Simulation summary

Calculations on the reaction Rh(MeCp)* + O* → Rh(cyclo[C(CH2)CHCHCHCH])* + OH* on Rh(211) with RPBE//rev-vdW-DF2 yield a reaction barrier referenced to the separately adsorbed reactants of 1.49 eV.

With DFT-PBEsol, we obtain for Cu substituting for Si at the Σ5 (210)[001] symmetric tilt grain boundary in diamond-cubic Si (charge 0e, solute coverage 1/0.99 nm⁻²) (remark: not checked against measurements) a ΔE_seg for the most stable segregation site, bulk Si substitutional reference (negative = attractive) of -0.72 eV.

With DFT-r2SCAN, we obtain for an In atom (bonded to 6 O; 3.70 Å from the defect) at an O vacancy (charge +2; the missing O was bonded to 2 In, 1 Ga and 1 Zn; nearest metals Zn at 2.1 Å, In at 2.5 Å, In at 2.5 Å, Ga at 2.7 Å and In at 3.5 Å) in amorphous mixed oxide of indium, gallium and zinc in the atomic proportions 3:1:1 (remark: such values missed their lab check, which had only other elements; a learned potential made the glass; includes a lasting rearrangement of the glass) a ¹¹⁵In nuclear quadrupole coupling constant (C_Q) of -162 MHz and a quadrupolar asymmetry of 0.71.

Calculations on NH2 adsorbed on bare RuAl(110) (coverage 1.00 per nm², intact) with r2SCAN+rVV10 (remark: this method missed its lab check) yield an adsorbate binding energy Eb (more negative = stronger binding) of -3.21 eV.

With HSE06 on r2SCAN+rVV10 geometries, we obtain for layered hexagonal (held flat) GaN with Mg on 16.7% of the cation sites and Ti on 16.7% of the cation sites (stress-free, one quasi-random Ga32Mg8Ti8N48 cell) (remark: this method missed its lab check) a calculated band gap Eg (counting any defect levels) of 2.08 eV.

Calculations on Ce at the Hf position (CeHf) in polar orthorhombic HfO2 in Pca2_1 with DFT-r2SCAN (remark: the spin is unsure) yield a number of unpaired electrons per defect of charge 0 of 0.0, a number of unpaired electrons per defect of charge -1 of 1, a number of unpaired electrons per defect of charge -2 of 2, a Ce site-projected magnetic moment inside the PAW augmentation sphere, defect charge -1 of 0.93 μB and a Ce site-projected magnetic moment inside the PAW augmentation sphere, defect charge -2 of 1.04 μB.

With scalar-relativistic r2SCAN, we obtain for a neutral B atom interacting with a neutral Si atom in vacuum (lowest electronic state found, interaction energy divided by the bare nuclear Coulomb repulsion) (remark: not checked against measurements) a screening function φ(0.07 Å) of 0.634, a screening function φ(0.1 Å) of 0.539, a screening function φ(0.125 Å) of 0.474, a screening function φ(0.15 Å) of 0.420, a screening function φ(0.2 Å) of 0.341 and a screening function φ(0.25 Å) of 0.284.

Calculations on the aqueous cleavage of the Ge-O bond of GeCl(OH)2-OGeH3 (a cluster model of GeO2) by HF with H3O⁺ (3 further explicit waters, etchant at 1 mol/L, its parts already together, associative path) with ωB97M-V/C-PCM//B3LYP-D4 (remark: this method missed its lab check) yield a G_rel of the reactant complex (RC) at 25 °C, with the infinitely separated reactants set to zero of 34.6 kJ mol⁻¹, a ΔG‡(TS1) vs. separated reactants (Ge–F formation + H transfer, 25 °C) of 49.5 kJ mol⁻¹, a Gibbs free energy of the first intermediate (adduct) relative to the separated reactants at 25 °C of 34.1 kJ mol⁻¹, a free energy of intermediate 2 (an adduct) with respect to the isolated reactants at 25 °C of -0.8 kJ mol⁻¹, a ΔG‡ for Ge-O bond cleavage via TS3 measured from the separated reactants at 25 °C of 28.8 kJ mol⁻¹ and a product-complex free energy at 25 °C, referenced to the free reactants of 21.7 kJ mol⁻¹.

With DFT-r2SCAN, we obtain for a Ga atom (bonded to 5 O at 1.87 to 2.02 Å) in In-Ga-O in the amorphous phase (In:Ga at. ratio 3:1) (quenched, defect-free, sample ID 1) (remark: such values missed their lab check; a learned potential made the glass) a ⁷¹Ga QCC (C_Q) of 16.4 MHz and a quadrupolar asymmetry of 0.73.

With harmonic transition-state theory on r2SCAN+rVV10//rev-vdW-DF2, we obtain for the reaction Al(CH3)BrCl* → Al(CH3)Cl* + Br* on Al-terminated Al3Ta(110) (remark: the same calculation in rev-vdW-DF2 missed its lab check on barriers) a log10 k_fwd (s⁻¹) at 200 °C of 7.6, a log10 k_fwd (s⁻¹) at 300 °C of 8.5, a log10 k_fwd (s⁻¹) at 400 °C of 9.1, a log10 of the reverse rate constant in s⁻¹ at 300 °C, per site at unit coverages of 11.8 and a log10 of the reactive uptake coefficient per gas-surface collision at T = 300 °C of 0.0.

Calculations on monoclinic P21/c ZrO2 co-doped with Si (6.25%) and Ti (6.25%) on the cation sublattice (cell and ions relaxed to zero stress, single Zr28Si2Ti2O64 SQS cell) with r2SCAN+rVV10 (remark: the monoclinic phase is strongly distorted) yield an effective coordination number of O of 3.0 and a mean interatomic distance from O to its bonded neighbors of 2.063 Å.

Calculations on an ordered monolayer of the alcohol C12H26O (R-OH → RO* + H*, R = dodecyl, H* on a surface anion) on pristine (0001) face of the α polymorph of Al2O3 (packing density 3.41 molecules/nm², 2 per supercell) with r2SCAN+rVV10 on rev-vdW-DF2 geometries (remark: this kind of calculation missed its lab check; such changes were mostly too negative) yield a work function change upon coating (vacuum level shift, no band bending) of 1.12 eV.

Calculations on Au at the Ga position (AuGa) in GaP (overall spin moment 3 μB when the defect charge is +1, 2 μB when it is 0) with HISS (remark: the spin is unsure; such barriers missed their lab check, and real ones can be far lower) yield a ΔEb for hole capture, q = 0 (classical, from potential energy curves along the configuration coordinate) of 0.00 eV and a non-radiative hole-capture barrier by Marcus theory, starting from charge state 0 of 0.00 eV.

Calculations on Hf at the Al position (HfAl) in CuAl2 in I4/mcm with DFT-PBEsol (remark: not checked against measurements) yield a formation energy relative to the most stable Hf site in the extreme Cu-rich limit, where a native defect has zero formation energy of 0.00 eV, a formation energy relative to the most stable Hf site in the extreme Al-rich limit, where a native defect has zero formation energy of 0.00 eV and a relative formation energy of Hf (most stable site = 0) at chemical potentials midway between the two limits of 0.00 eV.

Calculations on an O atom (bonded to 3 Ga; 2.83 Å from the defect) at an O vacancy holding two H (charge 0; as two H on metals; the missing O was bonded to 3 Ga; nearest metals Ga at 1.9 Å, Ga at 2.0 Å, Ga at 2.4 Å, Ga at 3.3 Å and Ga at 3.4 Å) in Ga-Zn-O in the amorphous phase (Ga:Zn at. ratio 2:1) with DFT-r2SCAN (remark: such values missed their lab check; a learned potential made the glass) yield a ¹⁷O quadrupolar coupling constant C_Q of 5.99 MHz and a quadrupolar asymmetry of 0.33.

Calculations on the reaction O-HfCl3* + H2O2 → O-HfCl2(OOH)* + HCl (co-reactant's ligand exchange; following O-H* + HfCl4 → O-HfCl3* + HCl; the grafted Hf is bonded to one O and one OH of the surface) on α-cristobalite SiO2(101) with 4.9 single Si-OH groups per nm² (1.63 nm² slab cell) with r2SCAN+rVV10 yield a zero-point vibrational contribution to the activation energy out of the adsorbed precursor state of -0.09 eV, a change in the transition-state energy on including ZPE, versus separated reactants of -0.03 eV, a zero-point correction to E_ads before reaction of 0.05 eV and a ΔE_ZPE of the overall reaction, from separated reactants to separated products of -0.10 eV.

Calculations on gaseous MoO2Cl(NEtMe) (name: chloro(ethylmethylamido)dioxomolybdenum) with ωB97M-V//ωB97X-D3(BJ) yield a Mo 4d weight in the excess-electron MO of the relaxed anion of 63 %, an O 2p weight in the excess-electron MO of the relaxed anion of 18 %, a Cl 3p weight in the excess-electron MO of the relaxed anion of 8 %, a weight of the relaxed anion's excess-electron orbital outside the span of the occupied free-atom shells of 5 % and a root-mean-square radius of the excess electron's orbital at the optimized anion geometry of 1.6 Å.

With HSE06 on r2SCAN geometries, we obtain for an O atom (bonded to 4 In; 3.67 Å from the defect) at interstitial H (charge -1; as a hydroxyl; nearest metals Zn at 2.4 Å, Zn at 2.5 Å, In at 2.5 Å, Zn at 2.5 Å and In at 2.9 Å) in amorphous mixed oxide of indium, gallium and zinc in the atomic proportions 5:1:6 (remark: such values missed their lab check; a learned potential made the glass; metals trap two of the electrons, and in HSE06 such forms are almost never as stable as charge +1; includes a lasting rearrangement of the glass) a ¹⁷O quadrupolar coupling constant C_Q of -1.97 MHz.

Calculations on the reaction Ti(NH)Cl4* + H* → Ti(NH)Cl3* + HCl* on the N/Ti-terminated TiN(100) surface with rev-vdW-DF2 (remark: this method missed its lab check; only an estimate, as no saddle converged; a reactant or product has no intact minimum) yield a reaction barrier referenced to the separately adsorbed reactants of 1.42 eV.

With r2SCAN on r2SCAN+rVV10 geometries, we obtain for a surface C atom (bonded to 3 Si, and to O of the adsorbate; level with the adsorbate-free surface's top heavy atom) beside reacted atomic O (turned into OH (with H from the slab, on C)) on fully H-covered 4H-SiC(000-1) (one adatom on each surface C site) (coverage = 1.02/nm2) (remark: other products may be lower) a ground-state partial charge on C from Bader analysis of -1.56 e and a Bader charge of C with the core hole (hole charge included) of -1.48 e.

Calculations on an O atom (bonded to 1 Ga and 2 Zn; 3.03 Å from the defect) at an O vacancy (charge 0; the missing O was bonded to 1 In, 1 Ga and 2 Zn; nearest metals Zn at 1.8 Å, Ga at 1.9 Å, In at 2.0 Å, Zn at 2.5 Å and Zn at 3.7 Å) in a-InGaZnO4 model prepared by cooling at 270 K/ps with HSE06 on r2SCAN geometries (remark: such values missed their lab check; a learned potential made the glass) yield a ¹⁷O quadrupolar coupling constant C_Q of -5.59 MHz.

With DFT-PBEsol, we obtain for amorphous Rh65C35 (a-Rh65C35) (amorphized by a melt-quench cycle) (remark: some light atoms bonded to each other; a learned potential made the glass) a DOS(EF) of 0.68 states/(eV atom).

With ωB97M-V with measured sublimation enthalpies and rev-vdW-DF2's formation energy of the solid, we obtain for the reaction IrH(PF3)4(g) + SiH4(g) → IrSi(s) + 4 PF3(g) + 5/2 H2(g) (remark: this method missed its lab check) a heat of reaction at 298 K (ΔH) of 0.89 eV.

Calculations on wurtzite AlN doped with 16.7% Lu on the cation sites (cell and ions relaxed to zero stress, single Al40Lu8N48 SQS cell) with DFT-r2SCAN yield a clamped static relative permittivity perpendicular to the c axis of 8.61 and a static dielectric constant along c at fixed strain of 10.72.